Calculated properties

Compound & Symmetry & System & Functional & Electronic density of states near the Fermi level (within about 0.2 eV) [states/eV per atom] & Fermi velocity averaged over the Fermi surface [10⁵ m/s] & Energy relative to the unstrained structure [meV/atom] & Mean in-plane normal stress in the tension-positive convention [GPa] \\
\hline
Au2AgSn & P-6m2 & +0.8% biaxial strain in the (0001) plane & BLYP & 0.486 & 7.522 & 0.270 & 0.428 \\